Simulation summary

C in Fd-3m, Ge on C's site next to a vacancy of C, charge +1, spin 1/2, about C2h symmetry by PBEsol on HSE06 geometries -> total spin-up minus spin-down population of the C atoms 0.99 electrons, total spin-up minus spin-down population of the Ge atoms 0.01 electrons
indium zinc oxide (amorphous, 5 In per 1 Zn), O atom (bonded to 4 In; 3.52 Å from the defect) at interstitial H (charge -1; as H on metal; nearest metals Zn at 1.7 Å, In at 2.2 Å, In at 2.4 Å, Zn at 3.1 Å and In at 3.1 Å) by r²SCAN (remark: such values missed their lab check; a learned potential made the glass; usually not the lowest form at this charge; includes a lasting rearrangement of the glass) -> C_Q (e²qQ/h) of ¹⁷O -2.34 MHz, EFG asymmetry parameter η 0.75